{"compound": "Cd2Zn3S4Se", "space_group": "R3m", "method": "r²SCAN", "mean electron mass [electron masses]": 0.17}
{"compound": "AgAlSiSe₄", "space_group": "#82", "method": "PBEsol+D3(BJ)", "mean electron mass [electron masses]": 0.19}
{"compound": "Pb₃MgS₄", "space_group": "#38", "method": "GGA-PBEsol", "mean electron mass [electron masses]": 0.17}
{"compound": "Ba₆SnS₈", "space_group": "#225", "method": "HSE", "mean electron mass [electron masses]": 0.42}